Simulation summary

| Compound | Symmetry | Method | Result |
|---|---|---|---|
| Hf2Ti3Fe2 | C2/m | r2SCAN | Fermi-level DOS including spin-orbit effects 1.01 per eV per atom; spin-orbit-corrected cohesive energy E_coh 5.07 eV/atom |
| NbRhIrGa | I-4m2 | r2SCAN | Fermi-level DOS including spin-orbit effects 0.25 per eV per atom |
| Ag2FeTeO6 | R-3 | r²SCAN+U | Fermi-level DOS including spin-orbit effects 0.61 per eV per atom |
| Na3CaPu2S6 | C2/m | r2SCAN | Fermi-level DOS including spin-orbit effects 0.53 per eV per atom |
| Y4W2Al3C3 | C2/c | r2SCAN | Fermi-level DOS including spin-orbit effects 0.45 per eV per atom; spin-orbit-corrected cohesive energy E_coh 5.83 eV/atom |
| RuV5Te12 | C2/m | r²SCAN+rVV10 | Fermi-level DOS including spin-orbit effects 0.54 per eV per atom |
| Y2Ir4CuGe3 | P-4m2 | r2SCAN | Fermi-level DOS including spin-orbit effects 0.53 per eV per atom |
| BaSrCa2Pt | P4/mmm | r2SCAN | Fermi-level DOS including spin-orbit effects 0.68 per eV per atom |
| Pu2Br3F | C2/m | r²SCAN+rVV10 | Fermi-level DOS including spin-orbit effects 0.74 per eV per atom |
| Cu4Au2Al | I4/mmm | r2SCAN | Fermi-level DOS including spin-orbit effects 0.29 per eV per atom |
| Sr4LaTe5 | I4/mmm | r²SCAN+rVV10 | Fermi-level DOS including spin-orbit effects 0.21 per eV per atom |
| Ta7Ir6B8 | P6/m | r2SCAN | Fermi-level DOS including spin-orbit effects 0.34 per eV per atom; spin-orbit-corrected cohesive energy E_coh 7.39 eV/atom |
| La3NiSn3Ge2 | P-62m | r2SCAN | Fermi-level DOS including spin-orbit effects 0.54 per eV per atom |
| Ca2SnBiN | P4/mmm | r2SCAN | Fermi-level DOS including spin-orbit effects 0.20 per eV per atom |
| CuPd3Te6 | R3 | r2SCAN | Fermi-level DOS including spin-orbit effects 0.50 per eV per atom |
| Ba4Pt3Cu | Pmm2 | r2SCAN | Fermi-level DOS including spin-orbit effects 0.33 per eV per atom |